| Crystal | Space group | Case | Functional | Lowest zone-center optical phonon frequency (negative if imaginary) [cm⁻¹] |
|---|---|---|---|---|
| Mg<sub>2</sub>SeTe | R-3m | +1% uniaxial deformation along [1-100], cell otherwise fixed | SOGGA11 | 84.98 |